Simulation summary

According to r²SCAN+rVV10, CaSnP in P4/nmm has an interband ε2 (3 eV) of 8.8 and an interband ε2 (5 eV) of 9.9.